Q: What does r2SCAN meta-GGA give for Sr2N2Se (I41/amd, tetragonal)?
A: The D_calc is 4.38 g cm⁻³, the formation energy ΔEcp relative to the most competing phases is 36 meV/atom and the cohesive energy is 4.45 eV/atom.

Q: What does r2SCAN+rVV10 give for Ag4CoS3 (P-1)?
A: The D_calc is 6.24 g cm⁻³, the formation energy ΔEcp relative to the most competing phases is 114 meV/atom and the cohesive energy is 3.49 eV/atom.

Q: What does r2SCAN meta-GGA give for ZnAl2Se4 (Imma)?
A: The D_calc is 5.00 g cm⁻³, the formation energy ΔEcp relative to the most competing phases is 208 meV/atom and the cohesive energy is 3.46 eV/atom.
In experiments on ZnAl2Se4 (chalcopyrite type, I-4), the density is 4.37 g/cm³.

Task: estimate the r2SCAN meta-GGA result for ZnCu2O2 (P1, triclinic).
Answer: D_calc 6.06 g cm⁻³, formation energy ΔEcp relative to the most competing phases 145 meV/atom and cohesive energy 3.81 eV/atom

Task: estimate the r2SCAN meta-GGA result for InRuCaGe2 (I4/mmm, tetragonal).
Answer: D_calc 6.34 g cm⁻³, formation energy ΔEcp relative to the most competing phases 136 meV/atom, cohesive energy 4.06 eV/atom and density of states at the Fermi level 0.55 per eV per atom

Task: estimate the r2SCAN+rVV10 result for CuTaF8 (C2/m).
Answer: D_calc 5.43 g cm⁻³, formation energy ΔEcp relative to the most competing phases 129 meV/atom and cohesive energy 4.60 eV/atom

Task: estimate the r2SCAN meta-GGA result for Ga2NbO5 (Cc).
Answer: D_calc 5.50 g cm⁻³, formation energy ΔEcp relative to the most competing phases 38 meV/atom and cohesive energy 5.62 eV/atom

Task: estimate the r2SCAN meta-GGA result for ilmenite-type calcium metaplumbate.
Answer: D_calc 6.78 g cm⁻³, formation energy ΔEcp relative to the most competing phases -20 meV/atom and cohesive energy 4.65 eV/atom

Task: estimate the r2SCAN+U result for Sc2FeCu2O6 (P2/m, monoclinic).
Answer: D_calc 4.67 g cm⁻³ and formation energy ΔEcp relative to the most competing phases 47 meV/atom

Q: What does r2SCAN+U give for W2TiO6 (P21, monoclinic)?
A: The D_calc is 8.36 g cm⁻³ and the formation energy ΔEcp relative to the most competing phases is 12 meV/atom.

Task: estimate the r2SCAN meta-GGA result for KCN (potassium cyanide) (C2/m, monoclinic).
Answer: D_calc 1.98 g cm⁻³, formation energy ΔEcp relative to the most competing phases 138 meV/atom and cohesive energy 4.78 eV/atom
Measurements on KCN (cubic, Fm-3m) find a density of 1.52 g/cm³.

Task: estimate the r2SCAN+rVV10 result for Bi2GeS5 (P21/c, monoclinic).
Answer: D_calc 5.10 g cm⁻³, formation energy ΔEcp relative to the most competing phases 28 meV/atom and cohesive energy 3.47 eV/atom

Q: What does r2SCAN meta-GGA give for Ba2SrGe2 (R-3)?
A: The D_calc is 4.59 g cm⁻³, the formation energy ΔEcp relative to the most competing phases is 49 meV/atom, the cohesive energy is 3.36 eV/atom and the density of states at the Fermi level is 0.54 per eV per atom.

Q: What does r2SCAN meta-GGA give for MnTi6Ge (Pmmn, orthorhombic)?
A: The D_calc is 5.47 g cm⁻³, the formation energy ΔEcp relative to the most competing phases is 104 meV/atom, the cohesive energy is 4.58 eV/atom and the density of states at the Fermi level is 0.46 per eV per atom.

Task: estimate the r2SCAN+rVV10 result for GaCO3F (P21/m, monoclinic).
Answer: D_calc 3.94 g cm⁻³, formation energy ΔEcp relative to the most competing phases 30 meV/atom and cohesive energy 5.28 eV/atom

Task: estimate the r2SCAN+rVV10 result for Hf3P4 (Pm, monoclinic).
Answer: D_calc 9.02 g cm⁻³, formation energy ΔEcp relative to the most competing phases 65 meV/atom, cohesive energy 6.11 eV/atom and density of states at the Fermi level 0.23 per eV per atom